a-HfO2 with a crystalline AlNb overlayer was studied in r2SCAN meta-GGA (remark: a learned potential made the glass; this method failed its lab check), where its eWF equals 3.807 eV.

crystalline HfTi on amorphous HfO2 with 7 O/nm² between them was studied in r2SCAN meta-GGA (remark: a learned potential made the glass; this method failed its lab check), where its eWF equals 3.703 eV.

Within r2SCAN meta-GGA, a-SiO2 with a Co3Pt overlayer (remark: a learned potential made the glass) is found to have an eWF of 4.502 eV, a Φm of the separated electrode of 4.639 eV and a work of separation with slabs frozen at the interface geometry of 0.826 J m⁻².

Within r2SCAN meta-GGA, a-Al2O3 with a Ni3Ga overlayer (remark: a learned potential made the glass; this method failed a lab check: effective work function on HfO₂) is found to have an eWF of 4.253 eV.

crystalline Nb3MoC4 on amorphous ZrO2 with 7 O/nm² between them was studied in r2SCAN meta-GGA (remark: a learned potential made the glass; this method failed its lab check), where its eWF equals 4.312 eV.

a-HfO2 with a crystalline V3AlN4 overlayer, with 4.5 interfacial O atoms per nm² was studied in r2SCAN meta-GGA (remark: a learned potential made the glass; this method failed its lab check), where its eWF equals 5.260 eV.

Within r2SCAN meta-GGA, crystalline Ir3Mo on amorphous HfO2 with 4.5 O/nm² between them (remark: a learned potential made the glass; this method failed its lab check) is found to have an eWF of 5.421 eV.

Within r2SCAN meta-GGA, a-Al2O3 with a crystalline Hf3NbC4 overlayer, with 4.5 interfacial O atoms per nm² (remark: a learned potential made the glass; this method failed its lab check) is found to have an eWF of 3.823 eV.

Within r2SCAN meta-GGA, a-HfO2 with a PdSi overlayer (remark: a learned potential made the glass; this method failed a lab check: effective work function on HfO₂) is found to have an eWF of 4.106 eV.

Within r2SCAN meta-GGA, largely disordered HfPb on amorphous ZrO2 with 2 O/nm² between them (remark: a learned potential made the glass; this method failed its lab check) is found to have an eWF of 3.461 eV.

largely disordered Zr3Cr on amorphous Al2O3 with 7 O/nm² between them was studied in r2SCAN meta-GGA (remark: a learned potential made the glass; this method failed its lab check), where its eWF equals 3.408 eV.

a-Al2O3 with a largely disordered AuLa overlayer was studied in r2SCAN meta-GGA (remark: a learned potential made the glass; this method failed its lab check), where its eWF equals 3.485 eV.

Within r2SCAN meta-GGA, a-Al2O3 with a Fe3Y overlayer (remark: a learned potential made the glass; this method failed a lab check: effective work function on HfO₂) is found to have an eWF of 3.545 eV.

a-ZrO2 with a largely disordered CdTi overlayer, with 7 interfacial O atoms per nm² was studied in r2SCAN meta-GGA (remark: a learned potential made the glass; this method failed its lab check), where its eWF equals 3.687 eV.

Within r2SCAN meta-GGA, a-HfO2 with a PdTa overlayer (remark: a learned potential made the glass; this method failed a lab check: effective work function on HfO₂) is found to have an eWF of 4.035 eV.

Within r2SCAN meta-GGA, a-HfSiO4 with a Ta3Cu overlayer (remark: a learned potential made the glass; this method failed a lab check: effective work function on HfO₂) is found to have an eWF of 4.063 eV.

Within r2SCAN meta-GGA, a-SiO2 with a Ru3Ni overlayer (remark: a learned potential made the glass) is found to have an eWF of 4.393 eV, a Φm of the separated electrode of 4.644 eV and a work of separation with slabs frozen at the interface geometry of 0.896 J m⁻².

Within r2SCAN meta-GGA, a-ZrO2 with a Zr3Mo overlayer (remark: a learned potential made the glass; this method failed a lab check: effective work function on HfO₂) is found to have an eWF of 3.801 eV.

a-ZrO2 with a crystalline WZr overlayer, with 7 interfacial O atoms per nm² was studied in r2SCAN meta-GGA (remark: a learned potential made the glass; this method failed its lab check), where its eWF equals 3.821 eV.

a-Al2O3 with a Pt overlayer was studied in r2SCAN meta-GGA (remark: a learned potential made the glass; this method failed a lab check: effective work function on HfO₂), where its eWF equals 5.492 eV.

Within r2SCAN meta-GGA, a-Al2O3 with a crystalline AlV overlayer, with 4.5 interfacial O atoms per nm² (remark: a learned potential made the glass; this method failed its lab check) is found to have an eWF of 3.605 eV.

Within r2SCAN meta-GGA, a-HfSiO4 with a Pb overlayer (remark: a learned potential made the glass; this method failed a lab check: effective work function on HfO₂) is found to have an eWF of 4.218 eV.

a-HfSiO4 with a crystalline NbAlC2 overlayer was studied in r2SCAN meta-GGA (remark: a learned potential made the glass; this method failed its lab check), where its eWF equals 3.830 eV.

a-Al2O3 with a FeRu overlayer was studied in r2SCAN meta-GGA (remark: a learned potential made the glass; this method failed a lab check: effective work function on HfO₂), where its eWF equals 4.379 eV.

a-HfO2 with a crystalline Ti3MoC4 overlayer, with 4.5 interfacial O atoms per nm² was studied in r2SCAN meta-GGA (remark: a learned potential made the glass; this method failed its lab check), where its eWF equals 3.888 eV.

a-ZrO2 with a Rh3Zn overlayer was studied in r2SCAN meta-GGA (remark: a learned potential made the glass; this method failed a lab check: effective work function on HfO₂), where its eWF equals 4.514 eV.

Within r2SCAN meta-GGA, Tc3Ir on amorphous ZrO2 (remark: a learned potential made the glass; this method failed a lab check: effective work function on HfO₂) is found to have an eWF of 4.421 eV.

Within r2SCAN meta-GGA, a-Al2O3 with a crystalline Ti3MoN4 overlayer (remark: a learned potential made the glass; this method failed its lab check) is found to have an eWF of 3.516 eV.

largely disordered Ca on amorphous HfO2 with 4.5 O/nm² between them was studied in r2SCAN meta-GGA (remark: a learned potential made the glass; this method failed its lab check), where its eWF equals 3.297 eV.

a-Al2O3 with a crystalline CuIr overlayer, with 4.5 interfacial O atoms per nm² was studied in r2SCAN meta-GGA (remark: a learned potential made the glass; this method failed its lab check), where its eWF equals 5.991 eV.

Within r2SCAN meta-GGA, a-ZrO2 with a crystalline TiN overlayer, with 4.5 interfacial O atoms per nm² (remark: a learned potential made the glass; this method failed its lab check) is found to have an eWF of 4.683 eV.

a-HfO2 with a crystalline Re3Ru overlayer was studied in r2SCAN meta-GGA (remark: a learned potential made the glass; this method failed its lab check), where its eWF equals 4.260 eV.